Calculated properties

1. β-gallium(II) sulfide (No. 194), Ru on the Ga site, 1 out of 16: HSE06+D3(BJ) calculated widest gap near the Fermi level 0.453 eV, calculated gap between filled and empty levels 0.000 eV; vs experimental value: undoped GaS (P63/mmc): band gap = 2.5 eV
2. tetragonal SrCaO2 (No. 123): r2SCAN calculated smallest direct gap 3.859 eV